First-principles data

r²SCAN run on RbKLi2Se2 (#99) (remark: doubtful) finished: hole effective mass mh* harmonically averaged over directions = 1.006 mₑ
PBEsol run on CsLiSe (P4/nmm) finished: hole effective mass mh* harmonically averaged over directions = 0.920 mₑ, modulus of rigidity (Hill average) = 12.94 GPa, polycrystalline Young's modulus (Hill) = 32.10 GPa, C11 = 41.16 GPa, C12 = 10.27 GPa
r²SCAN run on Na2LaBiSe4 (#10) finished: hole effective mass mh* harmonically averaged over directions = 0.502 mₑ, highest Γ-point phonon frequency of the simulation cell = 180.1 cm-1
rSCAN run on NbRuP (#216) finished: hole effective mass mh* harmonically averaged over directions = 0.607 mₑ
PBEsol run on CoIr3Sb4S4 (#146) finished: hole effective mass mh* harmonically averaged over directions = 0.473 mₑ, modulus of rigidity (Hill average) = 93.28 GPa, polycrystalline Young's modulus (Hill) = 232.3 GPa, C11 = 272.2 GPa, C12 = 89.88 GPa
r²SCAN run on Cu2AlGaO4 (#187), 2/2 SL (remark: doubtful) finished: hole effective mass mh* harmonically averaged over directions = 1.709 mₑ
TASK run on Ba2Ge (#225) finished: hole effective mass mh* harmonically averaged over directions = 0.705 mₑ
r²SCAN run on Rh4Bi4Se3S (#146) finished: hole effective mass mh* harmonically averaged over directions = 0.337 mₑ, highest Γ-point phonon frequency of the simulation cell = 289.9 cm-1, alloy formation enthalpy from the P213 parent compounds RhBiSe and RhBiS = 6.261 meV/atom
r²SCAN run on InGa2AlAsSb3 (Cm) finished: hole effective mass mh* harmonically averaged over directions = 0.097 mₑ, highest Γ-point phonon frequency of the simulation cell = 335.7 cm-1, alloy formation enthalpy from the Cm parent compounds Ga3AlAsSb3 and In3AlAsSb3 = -11.77 meV/atom
PBEsol run on GaAlS2Se (#8) finished: hole effective mass mh* harmonically averaged over directions = 0.966 mₑ, modulus of rigidity (Hill average) = 21.43 GPa, polycrystalline Young's modulus (Hill) = 52.80 GPa, polycrystalline Poisson's ratio ν (Hill average) = 0.232, longitudinal sound velocity vl (polycrystalline) = 4.155 km s⁻¹
PBEsol run on MgCd2ZnS4 (#156) finished: hole effective mass mh* harmonically averaged over directions = 0.477 mₑ, modulus of rigidity (Hill average) = 19.66 GPa, polycrystalline Young's modulus (Hill) = 53.41 GPa, C11 = 88.73 GPa, C12 = 50.79 GPa
optB88-vdW run on ZnTiN2 (#122) finished: hole effective mass mh* harmonically averaged over directions = 0.954 mₑ